Simulation summary

tetragonal LaPdAl6 (#123) was studied in r²SCAN, where its unscreened plasma energy of free electrons equals 4.20 eV, its least unscreened plasma energy over polarisations equals 3.53 eV, its lowest plasmon equals 14.48 eV, its sunlight absorbed by an opaque piece equals 40 %, its daylight through a 10 nm film equals 18 % and its width of hyperbolic range equals 0.00 eV.